optB88-vdW//rev-vdW-DF2 gives cyclo[C(CHCH)CCHCHCHCH]_ad + O_ad → cyclo[C(CHCH)CCCHCHCH]_ad + OH_ad on the (321) surface of Mo (remark: the same calculation in rev-vdW-DF2 missed its lab check) a barrier height from the separately adsorbed reactants of 1.06 eV.

optB88-vdW//rev-vdW-DF2 predicts that the reaction IrF6* + H* → IrF5* + HF* on the Ir(211) surface (remark: the same calculation in rev-vdW-DF2 missed its lab check; only an estimate, as no saddle converged) has a barrier height from the separately adsorbed reactants of 1.09 eV.

rev-vdW-DF2 predicts that the reaction CH2CHCO* + O* → CHCHCO* + OH* on the Rh(111) surface (remark: this method missed its lab check) has a barrier height from the separately adsorbed reactants of 1.46 eV.

RPBE//rev-vdW-DF2 gives the reaction Ru(tmm)(CO)3* + O* → Ru(CH2C(CH)CH2)(CO)3* + OH* on Ru(0001) precovered with 5.0 O per nm² (1.59 nm² cell, tmm: trimethylenemethane) a barrier height from the separately adsorbed reactants of 1.49 eV.

rev-vdW-DF2 predicts that the reaction CCHCHCHO* + O* → CCHCHCO* + OH* on W(110) (remark: this method missed its lab check) has a barrier height from the separately adsorbed reactants of 1.59 eV.

optB88-vdW//rev-vdW-DF2 gives the surface step CuCl* + B* → Cu* + BCl* on the Cu(111) surface (remark: the same calculation in rev-vdW-DF2 missed its lab check; the saddle is only one stage's, and another may be higher; a lower minimum lies just before the saddle; DFT didn't follow the whole path; the top lies below the separated reactants or products) a barrier height from the separately adsorbed reactants of -0.22 eV.

optB88-vdW//rev-vdW-DF2 gives the reaction TaI* + H* → Ta* + HI* on Si-terminated TaSi2(10-12) (remark: the same calculation in rev-vdW-DF2 missed its lab check) a barrier height from the separately adsorbed reactants of 2.69 eV.

optB88-vdW//rev-vdW-DF2 predicts that the elementary step Ti(NH2)Br* + H* → Ti(NH2)* + HBr* on N/Ti-terminated TiN(100) (remark: the same calculation in rev-vdW-DF2 missed its lab check; freeing the products takes more than this barrier; a lower minimum lies just before the saddle; a reactant or product has no intact minimum) has a barrier height from the separately adsorbed reactants of 2.88 eV.

optB88-vdW//rev-vdW-DF2 predicts that the elementary step Sc(C2H5)Br2* + H* → ScBr2* + C2H6* on Al/Sc-terminated Al3Sc(111) (remark: the same calculation in rev-vdW-DF2 missed its lab check; the saddle is only one stage's, and another may be higher; DFT didn't follow the whole path) has a barrier height from the separately adsorbed reactants of 0.77 eV.

optB88-vdW//rev-vdW-DF2 gives RuCl2(CO)3* + AlCl3* -> RuCl(CO)3* + AlCl4* on Al-terminated RuAl (100) (remark: the same calculation in rev-vdW-DF2 missed its lab check; only an estimate, as no saddle converged) a barrier height from the separately adsorbed reactants of 0.22 eV.

optB88-vdW//rev-vdW-DF2 gives the reaction AlH(CH3)2* + TiCl4* → AlH(CH3)2Cl* + TiCl3* on Al-terminated γ-TiAl(110) (remark: the same calculation in rev-vdW-DF2 missed its lab check) a barrier height from the separately adsorbed reactants of 0.78 eV.

optB88-vdW//rev-vdW-DF2 gives Ta(NH2)Cl_ad + H_ad → Ta(NH2)_ad + HCl_ad on TaN(10-11) (ε phase, N-terminated) (remark: the same calculation in rev-vdW-DF2 missed its lab check; freeing the products takes more than this barrier; only an estimate, as no saddle converged; a reactant or product has no intact minimum) a barrier height from the separately adsorbed reactants of 3.02 eV.